amorphous oxide of Ga and Zn in the atomic ratio 1:5, Zn atom (bonded to 4 O; 3.73 Å from the defect) at an O vacancy holding one H (charge -1; as H on metal; the missing O was bonded to 4 Zn; nearest metals Zn at 1.4 Å, Zn at 1.6 Å, Zn at 1.8 Å, Zn at 2.2 Å and Zn at 3.6 Å) by HSE06 on r²SCAN geometries (remark: such values missed their lab check; a learned potential made the glass; metals trap two of the electrons, and in HSE06 such forms are almost never as stable as charge +1) -> ⁶⁷Zn C_Q 19.4 MHz
amorphous InGaZnO<sub>4</sub> generated with a cooling rate of 3 K/ps, Zn atom (bonded to 4 O at 1.90 to 2.08 Å), defect-free, quenched sample 7 by r²SCAN (remark: such values missed their lab check; a learned potential made the glass) -> ⁶⁷Zn C_Q -23.7 MHz, asymmetry η<sub>Q</sub> of the quadrupole coupling tensor 0.65
amorphous InGaZnO_x (In/Ga/Zn molar ratio 1/3/6), Zn atom (bonded to 4 O; 3.72 Å from the defect) at interstitial H (charge -1; as a hydroxyl; nearest metals Zn at 2.4 Å, Zn at 2.4 Å, Zn at 2.6 Å, Ga at 2.7 Å and Ga at 2.8 Å) by r²SCAN (remark: such values missed their lab check; a learned potential made the glass; metals trap two of the electrons, and in HSE06 such forms are almost never as stable as charge +1; includes a lasting rearrangement of the glass) -> ⁶⁷Zn C_Q 32.7 MHz, asymmetry η<sub>Q</sub> of the quadrupole coupling tensor 0.24
amorphous InGaZnO_x (In/Ga/Zn molar ratio 3/1/2), Zn atom (bonded to 4 O at 1.90 to 2.02 Å), defect-free, quenched sample 6 by HSE06 on r²SCAN geometries (remark: such values missed their lab check; a learned potential made the glass) -> ⁶⁷Zn C_Q -20.8 MHz
amorphous In-Ga-Zn oxide (In:Ga:Zn = 1:1:2), Zn atom (bonded to 4 O at 1.89 to 2.02 Å), defect-free, quenched sample 1 by LAK on r²SCAN geometries (remark: such values missed their lab check; a learned potential made the glass) -> ⁶⁷Zn C_Q -15.5 MHz
amorphous In-Zn oxide (In:Zn = 1:3), Zn atom (bonded to 4 O; 2.45 Å from the defect) at an O vacancy holding one H (charge -1; as H on metal; the missing O was bonded to 1 In and 3 Zn; nearest metals Zn at 1.5 Å, Zn at 1.7 Å, Zn at 1.8 Å, Zn at 2.6 Å and Zn at 2.9 Å) by r²SCAN (remark: such values missed their lab check; a learned potential made the glass; metals trap two of the electrons, and in HSE06 such forms are almost never as stable as charge +1) -> ⁶⁷Zn C_Q 10.4 MHz, asymmetry η<sub>Q</sub> of the quadrupole coupling tensor 0.10
amorphous InGaZnO_x (In/Ga/Zn molar ratio 1/1/4), Zn atom (bonded to 4 O; 3.93 Å from the defect) at an O vacancy holding one H (charge -1; as H on metal; the missing O was bonded to 4 Zn; nearest metals Zn at 1.5 Å, Zn at 1.7 Å, In at 2.1 Å, Zn at 2.7 Å and Zn at 3.3 Å) by r²SCAN (remark: such values missed their lab check; a learned potential made the glass; it may ionize in a larger cell; metals trap two of the electrons, and in HSE06 such forms are almost never as stable as charge +1) -> ⁶⁷Zn C_Q 16.7 MHz, asymmetry η<sub>Q</sub> of the quadrupole coupling tensor 0.48
amorphous In-Zn oxide (In:Zn = 1:1), Zn atom (bonded to 4 O; 2.07 Å from the defect) at an O vacancy (charge +2; the missing O was bonded to 3 In and 1 Zn; nearest metals Zn at 2.1 Å, In at 2.4 Å, In at 2.6 Å, In at 2.7 Å and Zn at 2.8 Å) by LAK on r²SCAN geometries (remark: such values missed their lab check; a learned potential made the glass) -> ⁶⁷Zn C_Q 19.8 MHz
amorphous oxide of Ga and Zn in the atomic ratio 1:2, Zn atom (bonded to 4 O at 1.92 to 2.02 Å) (the lower in coupling of 2 such), defect-free, quenched sample 1 by r²SCAN (remark: such values missed their lab check; a learned potential made the glass) -> ⁶⁷Zn C_Q -13.1 MHz, asymmetry η<sub>Q</sub> of the quadrupole coupling tensor 0.39